DFT results

monoclinic Hg2S6SeTeZn6 (#6); vdW-DF2 (remark: doubtful: it includes the strain energy of another functional's geometry); energy of mixing from HgZn3S3Te and HgZn3S3Se in the R3m structure: -0.140 meV/atom